Calculated properties

HfFeB2 (Pnma) by DFT (r2SCAN) => avg. Bader vol. (Hf) 12.0 Å^3, avg. Bader vol. (Fe) 11.1 Å^3, avg. Bader vol. (B) 9.2 Å^3
Y8C3NS4 (R-3m) by DFT (r2SCAN) => small-sphere absorption in water over the 400–700 nm range 12 μm²/μm³, small-sphere absorption in water over the 700–1350 nm range 5.5 μm²/μm³
TiSb(PO4)3 (R3c) by DFT (r2SCAN) => formation energy -2.38 eV/atom
C2H4N5NaO6 (C2/c) by r²SCAN+rVV10 => energy separation between the two highest valence bands 0.00 eV